{"compound": "tetragonal Ta4VMn5", "space_group": "P4/mmm", "system": "(001)-plane biaxial strain: +1%", "method": "PBEsol", "density of states within about 0.2 eV of the Fermi energy [states/eV per atom]": 0.322, "strain energy [meV/atom]": 4.620, "mean in-plane stress σ∥ (positive = tensile) [GPa]": 5.410}
{"compound": "tetragonal La2BiAs", "space_group": "P4/mmm", "system": "at 1.5 gigapascals", "method": "AM05", "density of states within about 0.2 eV of the Fermi energy [states/eV per atom]": 0.123}
{"compound": "MnAlB", "space_group": "C2/m", "system": "+3.6% biaxial strain in the (001) plane", "method": "AM05", "density of states within about 0.2 eV of the Fermi energy [states/eV per atom]": 0.304}
{"compound": "orthorhombic Ta5In3", "space_group": "Cmmm", "method": "r2SCAN+SOC", "density of states within about 0.2 eV of the Fermi energy [states/eV per atom]": 0.548}
{"compound": "cubic NbMoRuCo", "space_group": "F-43m", "system": "under uniaxial strain of +1.2% in the [111] direction", "method": "r2SCAN", "density of states within about 0.2 eV of the Fermi energy [states/eV per atom]": 0.892, "avg. Fermi velocity vF [10⁵ m/s]": 3.214, "spin polarization near EF [%]": 4.70, "largest local magnetic moment (spin contribution) [μ_B]": 1.956}
{"compound": "hexagonal Ca3Au2AgAl3", "space_group": "P-62m", "method": "r2SCAN", "remark": "doubtful", "density of states within about 0.2 eV of the Fermi energy [states/eV per atom]": 0.574}
{"compound": "monoclinic Mo2WTe6", "space_group": "C2/m", "method": "TM", "density of states within about 0.2 eV of the Fermi energy [states/eV per atom]": 0.594}
{"compound": "monoclinic ZrTi3Co2Ge2", "space_group": "Pm", "method": "r2SCAN+rVV10", "density of states within about 0.2 eV of the Fermi energy [states/eV per atom]": 0.744}
{"compound": "trigonal YbZn2P2", "space_group": "P-3m1", "method": "r2SCAN", "remark": "doubtful: the average over energy may be far from the value at the Fermi level itself, and can even change the other way", "density of states within about 0.2 eV of the Fermi energy [states/eV per atom]": 1.392}
{"compound": "rhombohedral TaSe2 (tantalum(IV) selenide)", "space_group": "R-3m", "system": "under uniaxial strain of +0.8% in the [1-100] direction", "method": "HSE06+D3(BJ)", "density of states within about 0.2 eV of the Fermi energy [states/eV per atom]": 0.433, "avg. Fermi velocity vF [10⁵ m/s]": 6.176}
{"compound": "IrPd3", "space_group": "Pm-3m", "method": "r2SCAN", "density of states within about 0.2 eV of the Fermi energy [states/eV per atom]": 1.277}
{"compound": "L12 Pt3Ag", "space_group": "Pm-3m", "system": "+2.25% uniaxial strain along [111]", "method": "M11-L", "remark": "doubtful: the k-mesh, or the interpolation on it, may be too coarse", "density of states within about 0.2 eV of the Fermi energy [states/eV per atom]": 0.790}
{"compound": "trigonal PtTe2 (platinum ditelluride)", "space_group": "P-3m1", "system": "+2% biaxial strain parallel to (0001), zero out-of-plane strain", "method": "revTPSS", "density of states within about 0.2 eV of the Fermi energy [states/eV per atom]": 0.420, "avg. Fermi velocity vF [10⁵ m/s]": 5.123, "strain energy [meV/atom]": 12.04, "mean in-plane stress σ∥ (positive = tensile) [GPa]": 3.736}
{"compound": "monoclinic Mg3Pt2Sn4", "space_group": "C2/m", "method": "PBEsol", "density of states within about 0.2 eV of the Fermi energy [states/eV per atom]": 0.376}
{"compound": "tetragonal AgCuZnGeTe4", "space_group": "I-4", "system": "+2% biaxial strain parallel to (001), zero out-of-plane strain", "method": "SOGGA", "density of states within about 0.2 eV of the Fermi energy [states/eV per atom]": 0.125, "strain energy [meV/atom]": 7.448, "mean in-plane stress σ∥ (positive = tensile) [GPa]": 2.105}
{"compound": "MoFeIr2", "space_group": "P4/mmm", "system": "+1.2% uniaxial strain along [001]", "method": "r2SCAN+SOC", "density of states within about 0.2 eV of the Fermi energy [states/eV per atom]": 0.655, "avg. Fermi velocity vF [10⁵ m/s]": 4.120, "strain energy [meV/atom]": 2.596, "uniaxial normal stress (compression negative) [GPa]": 5.038}
{"compound": "tetragonal VCu", "space_group": "P4/mmm", "method": "PBEsol", "density of states within about 0.2 eV of the Fermi energy [states/eV per atom]": 1.178, "avg. Fermi velocity vF [10⁵ m/s]": 3.839}
{"compound": "tetragonal TiAu2Ga", "space_group": "P4/mmm", "method": "WC", "density of states within about 0.2 eV of the Fermi energy [states/eV per atom]": 0.662, "avg. Fermi velocity vF [10⁵ m/s]": 4.815, "spin polarization near EF [%]": 1.87, "largest local magnetic moment (spin contribution) [μ_B]": 0.533}
{"compound": "rhombohedral Rh4Fe", "space_group": "R-3m", "system": "at 4 gigapascals", "method": "LDA", "density of states within about 0.2 eV of the Fermi energy [states/eV per atom]": 1.289, "spin polarization near EF [%]": -1.79, "largest local magnetic moment (spin contribution) [μ_B]": 2.426}
{"compound": "tetragonal BaLaFeTaO6", "space_group": "I-4", "system": "uniaxial ε_[100] = -2.4%, ε⊥ = 0", "method": "PBEsol", "density of states within about 0.2 eV of the Fermi energy [states/eV per atom]": 0.377, "spin polarization near EF [%]": -100, "largest local magnetic moment (spin contribution) [μ_B]": 3.555, "uniaxial normal stress (compression negative) [GPa]": -6.256}
{"compound": "orthorhombic Re3Ru", "space_group": "Imm2", "method": "PBEsol", "density of states within about 0.2 eV of the Fermi energy [states/eV per atom]": 0.707, "avg. Fermi velocity vF [10⁵ m/s]": 5.029}
{"compound": "orthorhombic Mg5Zn", "space_group": "Amm2", "method": "HISS", "density of states within about 0.2 eV of the Fermi energy [states/eV per atom]": 0.307}
{"compound": "rhombohedral Sc5SeTe4", "space_group": "R-3m", "method": "optB88-vdW", "density of states within about 0.2 eV of the Fermi energy [states/eV per atom]": 0.776}
{"compound": "tetragonal Hf5Mn4Ru", "space_group": "P4/mmm", "method": "PBEsol", "remark": "doubtful", "density of states within about 0.2 eV of the Fermi energy [states/eV per atom]": 1.161, "spin polarization near EF [%]": -15.18}